DFT (PBEsol) predicts that Ba3Bi2O8 (space group R-3m, no. 166) has a calculated electronic band gap of 1.31 eV.
HSE06 hybrid DFT gives ordered SrGe0.25Si0.75O4H2 (space group P2, no. 3) (carriers: electrons) an effective mass m* of electrons along the axis of smallest mass from the HSE06 hybrid functional of 0.45 m0, a HSE06 conduction-band effective mass in the heavy-mass direction of 0.51 m0, an assured m*_DOS,e (HSE06) of 0.47 m0, an electron Fermi-surface complexity factor calculated with the HSE06 hybrid functional of 1, an assured HSE06 conduction-band complexity factor of 1 and a smallest HSE06-calculated vertical energy difference between the electron band and the next band near the CB edge of 1.87 eV.
DD-RSH-CAM with spin-orbit coupling predicts that LiBa4Lu3H6O6 (space group Im-3m, no. 229) has a calculated electronic band gap of 5.28 eV.
r2SCAN meta-GGA predicts that Cs3Sb4 (space group Cmcm, no. 63) has a magnetic moment of 0.00 μ_B/atom.
r2SCAN+rVV10 predicts that Bi6TeO12 (space group R-3, no. 148) has a density ρ of 8.96 g/cm³, a decomposition energy (negative if stable) of 17 meV atom⁻¹ and a crystal binding energy relative to isolated atoms of 4.08 eV/atom.
r2SCAN meta-GGA gives MgAuGa (space group F-43m, no. 216) a magnetic moment of 0.00 μ_B/atom.
r2SCAN meta-GGA predicts that a Fe2Co(11-21) slab (space group P-3m1, no. 164) has a surface energy γ of 2.89 J m-2.
r2SCAN meta-GGA predicts that the (100) surface of Ba2Si5N8 (space group Pmn21) has an IP of 5.03 eV.
r2SCAN meta-GGA predicts that NbO(AsO4) (space group Pnma, no. 62) has a B0 of 50 GPa.
DFT (PBEsol) predicts that a CeHf6N9(0001) slab (space group R-3, no. 148) has a surface energy γ of 0.91 J m-2.
r2SCAN meta-GGA gives LaNb2O6 (space group Pmma, no. 51) (remark: the magnetic order is undecided) a magnetic moment of 0.05 μ_B/atom.
r2SCAN+rVV10 predicts that BaBiSbTe (space group R3m, no. 160) has a magnetic moment of 0.00 μ_B/atom.
r2SCAN meta-GGA predicts that Sc4TeS5 (space group C2/m) has a formation energy from the elements of -2.04 eV/atom.
r2SCAN+rVV10 gives K2SnO3 (space group Pnma, no. 62) a formation energy from the elements of -1.83 eV/atom.
r2SCAN meta-GGA predicts that Ru3Nb5O16 (space group Cmm2, no. 35) has a density ρ of 6.23 g/cm³, a decomposition energy (negative if stable) of 45 meV atom⁻¹, a crystal binding energy relative to isolated atoms of 6.34 eV/atom and a density of states at the Fermi level of 0.06 per eV per atom.
r2SCAN meta-GGA gives Ti2Si (space group P6_3/mmc, no. 194) a formation energy from the elements of -0.66 eV/atom.
DD-RSH-CAM with spin-orbit coupling gives K2PdTe2 (space group Immm, no. 71) a calculated excess of the smallest direct bandgap over the fundamental bandgap at the DD-RSH-CAM level of 1.17 eV.
r2SCAN meta-GGA predicts that PbZrO3 (space group P2_1/c, no. 14) has a calculated electronic band gap of 3.09 eV.
Experimentally, InAs (F-43m) has a band gap of 0.35 eV (bulk). GW (G0W0@HSE06) gives InAs (start: HSE06) a calculated electronic band gap of 0.51 eV.
the study of a defect in HSE06 (with r2SCAN's lattice and size correction) predicts that an oxygen vacancy defect in NaLaMgTeO6 (space group P2_1, no. 4) has a distance of the deepest anion-vacancy transition level from the closest band edge in HSE06 of 2.08 eV.
r2SCAN meta-GGA predicts that CsCl-type VMn has a magnetic moment of 0.10 μ_B/atom.
r2SCAN meta-GGA gives a dilute P impurity in Pt3GaSi5 (space group P-1, no. 2) a solution energy of P of 0.68 eV, a solution enthalpy ΔH_sol of P at the solid solubility limit of 1.34 eV, a P solute misfit volume ΔV of 1.2 Å³ and a change in heat of solution ΔH_sol on going from the elemental reference to saturation of 0.67 eV.
HSE06 hybrid DFT predicts that BaUO4 (space group Pbcm, no. 57) has a calculated electronic band gap of 4.04 eV.
r2SCAN meta-GGA predicts that a ZrNbC2(10-14) slab (space group R-3m, no. 166) has a work function Φ of 3.53 eV.
G0W0@r2SCAN predicts that Mg3HfBe2B26 (space group P-1, no. 2) has a calculated G0W0 band gap of 1.09 eV.
r2SCAN+D4 predicts that a Sc2CI2(01-13) slab (space group P-3m1, no. 164) has a surface energy γ of 0.21 J m-2.
r2SCAN meta-GGA gives TaCu2Si2 (space group P-3m1, no. 164) a formation energy from the elements of -0.02 eV/atom.
r2SCAN meta-GGA gives the (111) surface of LaIr2Ge2 (space group P4/nmm) a surface energy γ of 1.42 J m-2.
r2SCAN meta-GGA gives KSr2Nb3Ru8Sn5 (space group P4/mmm, no. 123) a formation energy from the elements of -0.38 eV/atom.
r2SCAN meta-GGA gives YMg5Zn14O(OH)20F19 (space group P1, no. 1) a modulus of elasticity in shear of 46 GPa and an E-modulus of 119 GPa.
DFT (PBEsol) predicts that Ti2Fe3Sb (space group P-3m1, no. 164) has a B0 of 206 GPa.
r2SCAN meta-GGA gives Li4Pt21Cu14 (space group C2/m) a volume per atom of 13.7 Å³ per atom.